Computed values

- Se5 Ta2 Te3 W2 (P3m1, trigonal): optB88-vdW (remark: doubtful) D(E) averaged from about 0.4 eV below to about 0.4 eV above EF 0.422 states/eV per atom
- 4H-CdI2 (P63mc): PBE+D3(BJ) a-axis length 4.244 Å, c-axis lattice parameter 13.63 Å, D_calc 5.723 g cm⁻³, mean distance to the closest neighbouring atom 3.000 Å, average spacing between neighboring layers 6.813 Å [measured: a = 4.24, c = 13.67 Å (Cd(OH)Cl type (C27)), density = 5.67 g/cm³]
- C2 Si1 Ti1 (P6₃mc, hexagonal), (11-20) surface plane, 8.1 Å thick layer: DFT (PBEsol) valence band maximum below the vacuum level 4.3 eV
- Pd3 Pt1 S4 (Fmmm, orthorhombic): DFT (LDA) (remark: doubtful: it includes the strain energy of another functional's geometry) excess enthalpy over a mechanical mixture of P42/mmc PtS and P42/mmc PdS -0.647 meV atom⁻¹
- As1 Nb1 P1, (100)-oriented film, thickness ≈ 8 Å, indices referred to the ordered cell, Ge substituted for the outermost As: DFT (LDA) D(E) averaged from about 0.2 eV below to about 0.2 eV above EF 0.505 states/eV per atom
- Cl2 I2 Mn1 Ni1 (Cm, monoclinic), two-dimensional structure, 1 layer thick: rev-vdW-DF2 cleavage energy 0.2 J m⁻²
- matlockite-type SrFI, two-dimensional structure, 2 layers thick: hybrid DFT (HSE06) calculated bandgap 5.6 eV
- Si2GeSn (P3m1), (11-20) surface, 8.1 Å film, hydrogen-capped: DFT (r2SCAN) valence band maximum below the vacuum level 4.8 eV
- Br1 K1 N1 O8 Rb1 (F222, orthorhombic): MACE-MPA-0 (machine-learned potential) volume per atom 18 Å^3/atom
- Pt (Fm-3m, cubic), (001) surface plane, 21.8 Å thick layer: DFT (r2SCAN) workfunction 5.7 eV [measured: Pt (Fm-3m): work function = 5.7 eV (approximate mid-value of reported values)]
- C1 N1 Ti2 (R-3m, rhombohedral), neutral nitrogen vacancy, periodic cell with 32 atoms: DFT (r2SCAN) D(E) averaged from about 0.4 eV below to about 0.4 eV above EF 0.321 states/eV per atom
- Hf2 N5 Ti2 Zr1 (I4/mmm, tetragonal): PET-MAD-S 1.6 (machine-learned potential) Hill-averaged shear modulus GH 136.2 GPa, Young's modulus E in the Hill approximation 340.7 GPa, elastic constant C11 408.9 GPa, elastic constant C12 194.8 GPa, elastic constant C13 95.81 GPa, elastic constant C33 465.9 GPa
- ScAu2InO4 (P-3m1), neutral O vacancy (next to 1 Au and 3 Sc), 32-atom cell: DFT (PBE) average outward displacement of the defect's nearest neighbors -0.196 Å, maximum change in position of a host atom 0.919 Å
- Cd1 Mg1 S4 Zn2 (R3m, rhombohedral), indium dopant on a zinc site (site 1 of 2), 1 in every 8 substituted: DFT (PBE) (remark: doubtful: it includes the strain energy of another functional's geometry) substitutional energy 1.2 eV
- Ag1 Cu1 Se3 Sn1 (Cm, monoclinic), (010) surface plane, 8.3 Å thick layer: DFT (PBEsol) surface energy 0.3 J m⁻²
- Mo1 N1 (P6₃/mmc, hexagonal), neutral boron in an interstitial position, supercell of 32 atoms, under nitrogen-rich conditions: DFT (LDA) (remark: doubtful: it includes the strain energy of another functional's geometry) defect formation enthalpy ΔHf 3.4 eV